First-principles data

Formula, Symmetry, System, Method, Result
PdN₂O₆, #14, -, LDA, calculated smallest direct gap 1.388 eV
Ag₂AuGaF₆(010) surface, #12, 8.5 Å thick film, HISS, calculated smallest direct gap 4.050 eV
Na₃NbSe₄, #217, -, HSE06, calculated smallest direct gap 2.080 eV; hole mass (harmonic mean over directions) 0.647 m_e
ordered InGaS₀.₅Te₂.₅(010) surface, #8, 8.3 Å thick film, HSE06, calculated smallest direct gap 2.130 eV
Ag₂GaBS₄(100) surface, #82, 8.2 Å thick film, HSE06, calculated smallest direct gap 2.681 eV
Rh₂WO₆(001) surface, #136, 18.0 Å thick film, HSE06, calculated smallest direct gap 0.814 eV
ordered In₀.₈Al₀.₂P₀.₄Sb₀.₆, #5, -, HSE12s+SOC, calculated smallest direct gap 0.833 eV
NaCdAs, Pnma, "(001) surface, 4.0 Å film", HSE06, calculated smallest direct gap 1.196 eV